1. Hf₂PdNi₃Al₂ (11-20) in P3m1, film 4.1 angstroms in thickness: PBEsol workfunction 4.5 eV
2. HfZrV2Se8 in C2/m, sheet, 1 layer: rVV10 workfunction 5.6 eV
3. Cu2Al5 in I4/mmm, (110) surface, 9.9 Å film: PBEsol workfunction 4.5 eV
4. Hf3Fe2Cu in P4/mmm, (110) surface, 10.9 Å film: PBEsol workfunction 4.2 eV
5. YScIr in P-62m, (10-10) surface, 6.1 Å film: vdW-DF-C09 workfunction 2.4 eV
6. Hf4AlC2Te in P-6m2, (11-20) surface, 5.0 Å film: HSE06 workfunction 3.8 eV
7. MgCu₅, (110) film, around 10 Å thick, {311} surface in the parent cubic setting, substitutional Au on the outermost Cu sites: SOGGA workfunction 4.8 eV
8. AuInSn in F-43m, (110) surface, 9.3 Å film: r2SCAN+SOC (remark: doubtful) workfunction 4.4 eV
9. Sc₆RhAs₂ (10-10) in P-62m, film 19.0 angstroms in thickness: HSE06 workfunction 2.8 eV
10. Ba₃IrO₇ (100) in P4/mbm, film 3.9 angstroms in thickness: PBEsol workfunction 4.5 eV
11. Mg3PtPd, (001) film, about 9 Å thick ({110} on the underlying tetragonal axes): HSE06 workfunction 4.1 eV
12. Cu₃InSe₄ (100) in I-42m, film 8.4 angstroms in thickness: r2SCAN+D4 workfunction 5.2 eV